Crystal & Space group & Functional & Result \\
\hline
MnGaCr$_{4}$S$_{8}$ & F$\bar{4}$3m & r2SCAN & field gradient Vzz (Mn) 0.00 ×10²¹ V/m²; field gradient Vzz (Ga) 0.00 ×10²¹ V/m²; field gradient Vzz (Cr) -0.78 ×10²¹ V/m²; field gradient's asymmetry (Cr) 0.00; quadrupole coupling size (Cr) 2.83 MHz; highest NQR line (Cr) 1.41 MHz \\
Ba$_{4}$GdSbO$_{8}$ & Cmmm & r2SCAN & field gradient Vzz (Gd) -12.1 ×10²¹ V/m²; field gradient's asymmetry (Gd) 0.33; quadrupole coupling size (Gd) 372 MHz; highest NQR line (Gd) 189 MHz; field gradient Vzz (Sb) 1.40 ×10²¹ V/m²; field gradient's asymmetry (Sb) 0.67 \\
Sr$_{2}$RhCu$_{2}$ & Immm & r2SCAN & field gradient Vzz (Sr) -4.90 ×10²¹ V/m²; field gradient's asymmetry (Sr) 0.04; quadrupole coupling size (Sr) 36.1 MHz; highest NQR line (Sr) 6.02 MHz; field gradient Vzz (Rh) -6.19 ×10²¹ V/m²; field gradient's asymmetry (Rh) 0.20 \\
Ce$_{6}$TiSi$_{2}$S$_{14}$ & P3 & r2SCAN & field gradient Vzz (Ti) 5.02 ×10²¹ V/m²; field gradient's asymmetry (Ti) 0.00; quadrupole coupling size (Ti) 30.0 MHz; highest NQR line (Ti) 6.42 MHz \\
Y$_{3}$TiPd$_{12}$ & P4/mmm & r2SCAN & field gradient Vzz (Ti) -0.64 ×10²¹ V/m²; field gradient's asymmetry (Ti) 0.00; quadrupole coupling size (Ti) 3.85 MHz; highest NQR line (Ti) 0.824 MHz \\
RbCuAl(PO4)2 & P21/c & r2SCAN+U & field gradient Vzz (Rb) 2.13 ×10²¹ V/m²; field gradient's asymmetry (Rb) 0.26; quadrupole coupling size (Rb) 6.88 MHz; highest NQR line (Rb) 3.48 MHz; field gradient Vzz (Cu) -17.8 ×10²¹ V/m²; field gradient's asymmetry (Cu) 0.10 \\
cesium tetraphenylborate & I$\bar{4}$2m & r2SCAN+rVV10 & field gradient Vzz (Cs) -4.37 ×10²¹ V/m²; field gradient's asymmetry (Cs) 0.00; quadrupole coupling size (Cs) 0.363 MHz; highest NQR line (Cs) 0.078 MHz; field gradient Vzz (B) 0.049 ×10²¹ V/m²; field gradient's asymmetry (B) 0.00 \\
MgZr2Zn2 & P4/mbm & r2SCAN & field gradient Vzz (Mg) 0.62 ×10²¹ V/m²; field gradient's asymmetry (Mg) 0.00; quadrupole coupling size (Mg) 3.00 MHz; highest NQR line (Mg) 0.900 MHz; field gradient Vzz (Zr) 7.90 ×10²¹ V/m²; field gradient's asymmetry (Zr) 0.22 \\